La2CoRhO6 [R-3], (11-20) surface, film 8.4 angstroms in thickness / HSE06 (remark: doubtful) / theoretical electronic band gap 1.5 eV
NiAgCu2 [I4/mmm] / HSE06 / theoretical electronic band gap 0.0 eV